First-principles data

| Formula | Symmetry | Case | Functional | Substitutional energy [eV] |
|---|---|---|---|---|
| Cu2HgSnTe4 | I-42m | Rh-on-Sn substitution (RhSn), 1 of 4 replaced | MACE-MPA-0 (machine-learned potential) | 0.77 |